Simulation summary

| compound | symmetry | theory | Pd 4d contribution to N(EF) in states per eV per Pd atom | Au 5d contribution to N(EF) in states per eV per Au atom |
|---|---|---|---|---|
| Au1 Pd4 | Immm, orthorhombic | r²SCAN | 1.39 | 0.32 |